Computed values

- 16-formula-unit rock-salt MgO supercell with 1 Sc_Mg and 1 Li_Mg, most favorable arrangement found, cell and ions relaxed, space group I4/mmm, referred to pseudo-cubic axes a ≤ b ≤ c: LDA (remark: not checked against measurements) lattice constant a 4.172 Å, lattice constant b 4.172 Å, lattice constant c 4.180 Å, volume per formula unit 18.19 Å³